CdI2-type hafnium diselenide ((0001) in-plane biaxial strain of +0.75%) was studied in GW (G0W0@LDA), where its calculated E_gap equals 0.8 eV. Experiment gives HfSe2 (P-3m1) a band gap of 1.13 eV (n-type). HfSi2N4 (R3m) was studied in PET-MAD-S 1.6 (machine-learned potential), where its cell volume per atom equals 10 Å3/atom. Within PET-OMat-S (machine-learned potential), AgF (Pm-3m) (+2% biaxial strain in the (001) plane) is found to have a lowest q = 0 optical phonon frequency ν_opt (minus sign if imaginary) of 99.51 cm⁻¹. Within MS2, delta-molybdenum mononitride (P63mc) (uniaxial strain ε = +1.5% along [0001]) is found to have a density of states within about 0.4 eV of the Fermi energy of 0.404 states/eV per atom. pentaniobium trisilicide (I4/mcm) (at the lattice parameters of Nb5Ge3) was studied in PBE, where its density of states within about 0.4 eV of the Fermi energy equals 0.451 states/eV per atom. PbSi5 (P-1) was studied in PET-OMat-S (machine-learned potential), where its lowest q = 0 optical phonon frequency ν_opt (minus sign if imaginary) equals 29.53 cm⁻¹. NiY2SnS6 (P-6m2) was studied in PET-OMat-S (machine-learned potential), where its enthalpy of formation equals -1.1 eV atom⁻¹. MnCo4Ni3 (P-4m2) was studied in MEAM (force field), where its cell volume per atom equals 11 Å3/atom. Within PBEsol, ordered Sc0.6In0.2Ga0.2N (Cm) is found to have a hole effective mass mh* harmonically averaged over directions of 0.483 mₑ. Within LDA (VWN), Pb4SnSe5 (R-3m) (remark: doubtful: the gap is so narrow that the bands may be crossed or inverted) is found to have a calculated direct band gap of 0.141 eV. A two-dimensional structure of ordered W0.5Mo0.5S2 (biaxially strained in plane by +0.5%) was studied in HSE06@PBE, where its calculated E_gap equals 2.2 eV. Within PBEsol, Cu6ZnGe (P-6m2) (+0.8% biaxial strain in the (0001) plane) is found to have a perpendicular strain ε⊥ along the (0001) normal of -0.567 %. chalcopyrite AgGaS2 (I-42d) (+3% biaxial strain in the (001) plane, other dimensions held) was studied in PET-OMat-S (machine-learned potential), where its elastic strain energy equals 14.98 meV/atom and its ⟨σ∥⟩ (tension positive) equals 3.397 GPa. Within LAK, Nb4W2C3 (C2/m) (remark: doubtful: it includes the strain energy of another functional's geometry) is found to have an enthalpy of formation of -0.4 eV atom⁻¹. Within r2SCAN, Pb4SnS5 (Immm) (remark: doubtful) is found to have a me* of 0.15 mₑ. Within PBEsol, RuCo2Cu (C2/m) (remark: not the ground state) is found to have a density of states within about 0.2 eV of the Fermi energy of 1.478 states/eV per atom, a mean Fermi velocity ⟨vF⟩ of 2.116 10⁵ m/s, a degree of spin polarisation around EF of -11.48 % and a maximum site-projected spin moment of 1.153 μB. Within PBE, MgMnO2 (Cm) (at the lattice parameters of MgCoO2) is found to have an average nearest-neighbor distance of 1.960 Å and a ⟨dNN⟩ (Mn site, 4-fold coordination) of 2.005 Å. Within PBE, Sc2Sn2O7 (Fd-3m) (under 3 GPa) is found to have a cell volume per atom of 12 Å3/atom. MgCdZnSe3 (P3m1) was studied in SevenNet-l3i5 (machine-learned potential), where its Voigt–Reuss–Hill shear modulus equals 16.95 GPa, its aggregate Young's modulus Y (VRH) equals 45.40 GPa, its elastic stiffness c11 equals 73.40 GPa, its elastic stiffness c12 equals 34.66 GPa, its elastic stiffness c13 equals 31.84 GPa and its elastic stiffness c33 equals 81.49 GPa. Within PET-OMAD-S (machine-learned potential), ordered CdSe0.5Te0.5 (P3m1) is found to have a Voigt–Reuss–Hill shear modulus of 13.34 GPa, an aggregate Young's modulus Y (VRH) of 36.39 GPa and an energy difference ΔE with respect to the P-4m2 phase of 4.95 meV/atom. ScN (Fm-3m) (-2% uniaxial strain along [111]) was studied in LDA, where its density of states within about 0.2 eV of the Fermi energy equals 0.036 states/eV per atom, its elastic strain energy equals 5.875 meV/atom and its axial stress under uniaxial loading (tensile positive) equals -8.341 GPa. Within LAK, Ba2ZrSnO6 (P4/mmm) is found to have a me* of 0.40 mₑ. TaSnS4 (P2/m) was studied in PBE+D3(BJ), where its enthalpy of formation equals -0.8 eV atom⁻¹. Within PBE, ordered Pt3Sb0.5P0.5 (I4mm) is found to have a cell volume per atom of 17 Å3/atom.